Calculated properties

Within transition-state theory on r2SCAN-D4//PBE0-D3(BJ), the gas-phase reaction Ir(Me-amd)3 + H2O → Ir(OH)(Me-amd)2 + HMe-amd (Me-amd: N,N'-dimethylacetamidinato) (remark: not checked against measurements; the saddle lies below the separated products; the barrier from the reactants' complex may be much higher) is found to have a log10 of the pseudo-first-order rate constant in s⁻¹ at 100 Pa of co-reactant and 200 °C of -4.7, a log10 of the pseudo-first-order rate constant in s⁻¹ at 100 Pa of co-reactant and 300 °C of -3.7 and a log10 of the pseudo-first-order rate constant in s⁻¹ at 100 Pa of co-reactant and 400 °C of -2.9.

Within transition-state theory on ωB97M(2)//PBE0-D3(BJ), the gas-phase reaction SiHMe(OEt)2 + NH3 → SiHMe(NH2)(OEt) + EtOH (remark: not checked against measurements; the barrier from the reactants' complex may be much higher) is found to have a log10 of the pseudo-first-order rate constant in s⁻¹ at 100 Pa of co-reactant and 200 °C of -11.5, a log10 of the pseudo-first-order rate constant in s⁻¹ at 100 Pa of co-reactant and 300 °C of -9.2 and a log10 of the pseudo-first-order rate constant in s⁻¹ at 100 Pa of co-reactant and 400 °C of -7.5.

the gas-phase reaction Hf(MeCp)2Me(OMe) + H2O → Hf(MeCp)2(OH)(OMe) + CH4 was studied in transition-state theory on ωB97M-V//PBE0-D3(BJ) (remark: not checked against measurements; the barrier from the reactants' complex may be much higher), where its log10 of the pseudo-first-order rate constant in s⁻¹ at 100 Pa of co-reactant and 200 °C equals -4.6, its log10 of the pseudo-first-order rate constant in s⁻¹ at 100 Pa of co-reactant and 300 °C equals -3.5 and its log10 of the pseudo-first-order rate constant in s⁻¹ at 100 Pa of co-reactant and 400 °C equals -2.6.

the gas-phase reaction Zn(NMe2)2 + H2O → Zn(NMe2)(OH) + HNMe2 was studied in transition-state theory on ωB97M-V//PBE0-D3(BJ) (remark: not checked against measurements; the reactants first form a complex; the barrier from the reactants' complex may be much higher), where its log10 of the pseudo-first-order rate constant in s⁻¹ at 100 Pa of co-reactant and 200 °C equals 5.3, its log10 of the pseudo-first-order rate constant in s⁻¹ at 100 Pa of co-reactant and 300 °C equals 4.9 and its log10 of the pseudo-first-order rate constant in s⁻¹ at 100 Pa of co-reactant and 400 °C equals 4.6.

Within transition-state theory on ωB97M(2)//PBE0-D3(BJ), the gas-phase reaction La(iPrCp)3 + H2O → La(iPrCp)2(OH) + iPrCpH (remark: not checked against measurements; the saddle lies below the separated products; the barrier from the reactants' complex may be much higher) is found to have a log10 of the pseudo-first-order rate constant in s⁻¹ at 100 Pa of co-reactant and 200 °C of -1.8, a log10 of the pseudo-first-order rate constant in s⁻¹ at 100 Pa of co-reactant and 300 °C of -1.0 and a log10 of the pseudo-first-order rate constant in s⁻¹ at 100 Pa of co-reactant and 400 °C of -0.5.

Within transition-state theory on ωB97M-V//PBE0-D3(BJ), the gas-phase reaction B(NEt2)3 + H2S → B(NEt2)2(SH) + HNEt2 (remark: not checked against measurements; the barrier from the reactants' complex may be much higher) is found to have a log10 of the pseudo-first-order rate constant in s⁻¹ at 100 Pa of co-reactant and 200 °C of -5.9, a log10 of the pseudo-first-order rate constant in s⁻¹ at 100 Pa of co-reactant and 300 °C of -4.4 and a log10 of the pseudo-first-order rate constant in s⁻¹ at 100 Pa of co-reactant and 400 °C of -3.4.

Within transition-state theory on ωB97M-V//PBE0-D3(BJ), the gas-phase reaction P(NEt2)3 + NH3 → P(NH2)(NEt2)2 + HNEt2 (remark: not checked against measurements; the barrier from the reactants' complex may be much higher) is found to have a log10 of the pseudo-first-order rate constant in s⁻¹ at 100 Pa of co-reactant and 200 °C of -22.0, a log10 of the pseudo-first-order rate constant in s⁻¹ at 100 Pa of co-reactant and 300 °C of -17.8 and a log10 of the pseudo-first-order rate constant in s⁻¹ at 100 Pa of co-reactant and 400 °C of -14.8.

the gas-phase reaction AsH2(tBu) + H2O → AsH(tBu)(OH) + H2 was studied in transition-state theory on ωB97M(2)//PBE0-D3(BJ) (remark: not checked against measurements; the barrier from the reactants' complex may be much higher), where its log10 of the pseudo-first-order rate constant in s⁻¹ at 100 Pa of co-reactant and 200 °C equals -23.7, its log10 of the pseudo-first-order rate constant in s⁻¹ at 100 Pa of co-reactant and 300 °C equals -19.2 and its log10 of the pseudo-first-order rate constant in s⁻¹ at 100 Pa of co-reactant and 400 °C equals -16.0.

the gas-phase reaction SiMe3(OMe) + HF → SiMe2F(OMe) + CH4 was studied in transition-state theory on ωB97M(2)//PBE0-D3(BJ) (remark: not checked against measurements; the barrier from the reactants' complex may be much higher), where its log10 of the pseudo-first-order rate constant in s⁻¹ at 100 Pa of co-reactant and 200 °C equals -12.6, its log10 of the pseudo-first-order rate constant in s⁻¹ at 100 Pa of co-reactant and 300 °C equals -9.9 and its log10 of the pseudo-first-order rate constant in s⁻¹ at 100 Pa of co-reactant and 400 °C equals -8.1.

Within transition-state theory on PBE0-D3(BJ), the gas-phase reaction Ga(Me-amd)3 + H2O → Ga(OH)(Me-amd)2 + HMe-amd (Me-amd: N,N'-dimethylacetamidinato) (remark: not checked against measurements; the saddle lies below the separated products; the reactants first form a complex; the barrier from the reactants' complex may be much higher) is found to have a log10 of the pseudo-first-order rate constant in s⁻¹ at 100 Pa of co-reactant and 200 °C of 5.6, a log10 of the pseudo-first-order rate constant in s⁻¹ at 100 Pa of co-reactant and 300 °C of 4.7 and a log10 of the pseudo-first-order rate constant in s⁻¹ at 100 Pa of co-reactant and 400 °C of 4.0.

the gas-phase reaction Y(iPr-amd)3 + H2O → Y(OH)(iPr-amd)2 + HiPr-amd (iPr-amd: N,N'-diisopropylacetamidinato) was studied in transition-state theory on ωB97M-V//PBE0-D3(BJ) (remark: not checked against measurements; the saddle lies below the separated products; the reactants first form a complex; the barrier from the reactants' complex may be much higher), where its log10 of the pseudo-first-order rate constant in s⁻¹ at 100 Pa of co-reactant and 200 °C equals 4.9, its log10 of the pseudo-first-order rate constant in s⁻¹ at 100 Pa of co-reactant and 300 °C equals 5.6 and its log10 of the pseudo-first-order rate constant in s⁻¹ at 100 Pa of co-reactant and 400 °C equals 5.0.

the gas-phase reaction Sb(SiMe3)3 + H2O → Sb(SiMe3)2(OH) + SiHMe3 was studied in transition-state theory on ωB97M-V//PBE0-D3(BJ) (remark: not checked against measurements; the barrier from the reactants' complex may be much higher), where its log10 of the pseudo-first-order rate constant in s⁻¹ at 100 Pa of co-reactant and 200 °C equals -22.6, its log10 of the pseudo-first-order rate constant in s⁻¹ at 100 Pa of co-reactant and 300 °C equals -18.1 and its log10 of the pseudo-first-order rate constant in s⁻¹ at 100 Pa of co-reactant and 400 °C equals -15.0.